Simulation summary

PbAl<sub>2</sub>ZrO<sub>6</sub> (P4/mmm) / DFT-PBEsol / m<sub>e</sub>*: 0.68 m_0